Simulation summary

Compound & System & Method & Remark & Result \\
\hline
2×1-reconstructed (100) face of germanium with one hydrogen atom chemisorbed on every dimer atom & band of the umbrella of CH3 bonded to C (mixed with the wag of CH2 bonded to C and N; 3 modes per cell) at the reacting site after the step Ge-H* + Hf(NEtMe)4 → Ge-Hf(NEtMe)3* + HNEtMe, A_cell = 1.3 nm² & r²SCAN+rVV10 & not checked against measurements; this method's intensities are noisy on Si and Ge, and weak ones by twofold or more; the product may have lower forms & IR intensity per cell from the dynamic dipole normal to the surface 15 km/mol \\
SiO2 on InGaZnO4 (both amorphous) & added N atom (bonded to 1 O at 1.20 Å and 2 In at 2.26 to 2.40 Å; 0.2 Å into the amorphous InGaZnO4 from the interface) at an O vacancy with added N (charge +3; spin moment 2 μB; 0.2 Å into the amorphous InGaZnO4 from the interface) in a stack & HSE06 & one small model of the interface; includes a wider rearrangement of the stack; atoms move off their sites & q_IAO(N) in the ground state -0.21 e \\
Cu native-oxide surrogate, Cu2O(100) with 5.6 bridging OH per square nanometer & tricarbonyl(trimethylenemethane)ruthenium adsorbed on a full inhibitor layer of (dimethylamino)trimethylsilane (bound by SiMe3(NMe2) + H* → SiC3H9* + C2H7N; 2.8 per nm²), 1.43 nm² supercell, gas pressure 10 Pa & transition-state theory on r²SCAN+rVV10 & not checked against measurements; with estimated vibrations & base-10 logarithm of the equilibrium fractional coverage of the intact adsorbate at 250 °C, without reactions -11.3 \\
OH-terminated α-cristobalite SiO2(101) bearing 4.9 single Si–OH groups per square nanometer & C atom (in C4H11NSi; bonded to 3 H and Si) of the adsorbed product of the step O-SiMe2(NMe2)* + H → O-SiMe(NMe2)(CH2)* + H2 (earlier: SiMe2(NMe2)2 binds at O-H and loses NMe2 as HNMe2), surface concentration Γ = 0.61 nm⁻² & r²SCAN ΔSCF on r²SCAN+rVV10 geometries & not checked against measurements; the product may have lower forms & change in C 1s binding energy from that of C bonded to one Si and 3 H in bis(dimethylamino)dimethylsilane vapour 0.38 eV; initial-state component of the C 1s chemical shift with respect to C with one Si and 3 H neighbours in bis(dimethylamino)dimethylsilane vapour 0.92 eV; final-state contribution to the C 1s binding-energy shift relative to C bonded to 3 H and Si in gas-phase SiMe2(NMe2)2 -0.54 eV \\
nonpolar o-phase (Pbcn) ZrO2 (100) film with 6 layers of metal ions and vacuum on both sides & ε∥ = -1.5% (biaxial), both faces clean, (hkl) in the 5.0 × 5.6 × 5.2 Å setting & LDA on r²SCAN+rVV10 geometries & not checked against measurements; the Pbcn crystal isn't quite a minimum; the film left that phase as it relaxed, and what it became depends on the search & surface excess energy per unit area, averaged over both sides and referenced to the equally strained crystal 1.358 J/m^2; energy relative to the unstrained bulk monoclinic (P21/c) phase 586.1 meV per cation; unsigned vacuum potential jump ΔV_vac between opposite faces 0.01 eV \\
first intermediate in the aqueous cleavage of the Si-Ge bond of Si(OH)3-GeH3 (a cluster model of SiGe) by water & 3 further explicit waters, in pure water, associative path; at this point: adduct & B3LYP-D4/C-PCM & - & Si–Ge(leaving group) distance 2.395 angstrom \\
Rh(111) under 3% of biaxial compression & - & RPBE & - & electron work function 5.04 eV \\
low-density amorphous InGaZnO4 (5.24 g/cm³) & In atom (neighbours O at 2.08, 2.09, 2.10, 2.16 and 2.34 Å; nearest metal Ga at 2.99 Å; 2.96 Å from the defect) at an O vacancy holding two H (charge +1; as two H on metals; the missing O was bonded to 2 Ga and 2 Zn; nearest metals Ga at 1.8 Å, Zn at 2.1 Å, Ga at 2.7 Å, Zn at 3.0 Å and Zn at 3.6 Å) & LAK on r²SCAN geometries & a learned potential made the glass; the structure isn't a minimum in HSE06; this form is never the stable one in HSE06 & atomic s spin population ρs in the PAW sphere -0.002 electrons; p-electron spin moment of the atom within its PAW sphere -0.002 electrons; atomic d spin population ρd within the PAW radius 0.000 electrons \\
gas-phase dissociative ionization e⁻ + Se(SiMe3)F → Se(SiMe3)⁺ + F + 2 e⁻ & - & PBE0-D3(BJ)//ωB97X-D3(BJ) & not checked against measurements & 0 K thermochemical threshold energy 11.61 eV \\
amorphous oxide of In and Ga in the atomic ratio 1:1 & O atom (bonded to 1 In and 2 Ga; 3.38 Å from the defect) at interstitial H (charge +1; as a hydroxyl; nearest metals Ga at 2.5 Å, Ga at 2.6 Å, In at 2.7 Å, In at 3.0 Å and In at 3.0 Å) & r2SCAN & such values missed their lab check; a learned potential made the glass & C_Q (e²qQ/h) of ¹⁷O 4.89 MHz; ηQ 0.23 \\
CuAu-I ordered In0.5Ga0.5As & Mn diffusing interstitially, an ordered alloy, path: the lowest for long-range travel within one plane, charge +2 & r2SCAN & not checked against measurements & energy barrier to migration with the cell volume changed hydrostatically by -1.5% 0.753 eV; energy barrier to migration with the cell volume changed hydrostatically by +1.5% 0.716 eV; migration barrier Em (ε_biaxial = -2%, (001) plane) 0.761 eV; migration barrier Em (ε_biaxial = +2%, (001) plane) 0.701 eV; migration energy at -1% strain under uniaxial stress along [100] of the tetragonal cell, most favorable orientation 0.736 eV; migration energy at +1% strain under uniaxial stress along [100] of the tetragonal cell, most favorable orientation 0.720 eV \\
MgF2(110) & reaction Mg(TMEDA)* + 2 F* → Mg vacancy + MgF2(TMEDA)(g) (TMEDA = tetramethylethylenediamine) at a top Mg atom (originally bonded to 5 F), 1.58 nm² cell & HSE06-D3(BJ)//r²SCAN+rVV10 & not checked against measurements & E_des(etch product) 5.89 eV \\